{"formula": "ScLuAs₂O₈", "sg": "I-4", "xc": "Hartree-Fock", "shear modulus (Hill average) [GPa]": 86.78, "Young's modulus (Hill average) [GPa]": 223.2, "highest zone-centre vibration of the computed cell [cm⁻¹]": 944.0, "energy of mixing from LuAsO4 and ScAsO4 in the I41/a structure [meV/atom]": 10.56, "Poisson's ratio (Hill average)": 0.286, "longitudinal speed of sound in a polycrystal [km/s]": 6.786}
{"formula": "AlMg₂CuS₄", "sg": "I-4", "xc": "PET-OMAD-S (machine-learned potential)", "shear modulus (Hill average) [GPa]": 23.85, "Young's modulus (Hill average) [GPa]": 64.19, "elastic constant C11 [GPa]": 90.01, "elastic constant C12 [GPa]": 59.68, "elastic constant C13 [GPa]": 59.71, "elastic constant C33 [GPa]": 86.15}
{"formula": "AlPdAu6", "sg": "I4/mmm", "xc": "EAM (force field)", "shear modulus (Hill average) [GPa]": 29.62, "Young's modulus (Hill average) [GPa]": 83.50, "elastic constant C11 [GPa]": 175.8, "elastic constant C12 [GPa]": 141.6, "elastic constant C13 [GPa]": 143.6, "elastic constant C33 [GPa]": 177.0}
{"formula": "In₃ZnLa₂", "sg": "Cm", "xc": "SevenNet-0 (machine-learned potential)", "shear modulus (Hill average) [GPa]": 9.98, "Young's modulus (Hill average) [GPa]": 27.79, "Poisson's ratio (Hill average)": 0.393, "longitudinal speed of sound in a polycrystal [km/s]": 2.850, "transverse speed of sound in a polycrystal [km/s]": 1.197, "elastic Debye temperature [K]": 133.8}
{"formula": "GaYLi₂Te₄", "sg": "I-4", "xc": "PET-OMat-S (machine-learned potential)", "shear modulus (Hill average) [GPa]": 7.23, "Young's modulus (Hill average) [GPa]": 19.67, "elastic constant C11 [GPa]": 29.17, "elastic constant C12 [GPa]": 18.81, "elastic constant C13 [GPa]": 20.64, "elastic constant C33 [GPa]": 31.87}
{"formula": "CuCa₂O₄", "sg": "I4/mmm", "xc": "MACE-MPA-0 (machine-learned potential)", "shear modulus (Hill average) [GPa]": 58.08, "Young's modulus (Hill average) [GPa]": 149.7, "elastic constant C11 [GPa]": 196.6, "elastic constant C12 [GPa]": 58.44, "elastic constant C13 [GPa]": 81.21, "elastic constant C33 [GPa]": 239.3}
{"formula": "In2Al3Sb5", "sg": "R-3m", "xc": "MACE-MPA-0 (machine-learned potential)", "shear modulus (Hill average) [GPa]": 20.03, "Young's modulus (Hill average) [GPa]": 52.56, "elastic constant C11 [GPa]": 73.89, "elastic constant C12 [GPa]": 28.13, "elastic constant C13 [GPa]": 38.58, "elastic constant C33 [GPa]": 60.89}
{"formula": "Sr₄SbBiO", "sg": "I4mm", "xc": "SevenNet-0 (machine-learned potential)", "shear modulus (Hill average) [GPa]": 10.81, "Young's modulus (Hill average) [GPa]": 29.19, "elastic constant C11 [GPa]": 68.21, "elastic constant C12 [GPa]": 22.66, "elastic constant C13 [GPa]": 19.73, "elastic constant C33 [GPa]": 40.53}